Computed values

formula; symmetry; system; functional; remark; mean electron mass [m_e]
scotlandite (lead sulphite); -; -; GGA-PBEsol; -; 0.69
C10H24Cu2N4O8; P-1; -; HSE06+D3(BJ); "not the ground state; doubtful"; 5.41
C4H7I2NTe2; Cc; +3.6% uniaxial strain along [001]; r²SCAN; doubtful; 2.83
Rb2SeCl6; Fm-3m; -; GGA-PBEsol; -; 0.53
Sr2AlNbO6; Fm-3m; +2.25% biaxial strain in the (111) plane, other dimensions held; BEEF-vdW; doubtful: the result may have an error that comes from the set-up or the analysis; 1.02
C26H26Br2N2O3; P-1; -; MS0; doubtful; 7.54
C16H10ZnN4O2; P-1; at 2 GPa; rVV10; doubtful; 4.98
C7H8Cl2O4; C2; -; LDA; -; 5.02
La2OSeF2; R-3m; -; GGA-PBEsol; -; 1.40
C2N2O6S2; C2/c; -; r2SCAN+D3(BJ)-ATM; doubtful; 4.55
silver copper sulfide Ag3CuS2; I4_1/a; +1.6% biaxial strain in the (001) plane, other dimensions held; r²SCAN; -; 0.44
ZnMg3STe3; R3m; -; TASK; doubtful; 0.28